First-principles data

| Compound | Space group | Theory | a-axis lattice constant [angstrom] | c-axis lattice parameter [angstrom] |
|---|---|---|---|---|
| IrRhIn2 | P4/mmm | r2SCAN | 4.589 | 3.154 |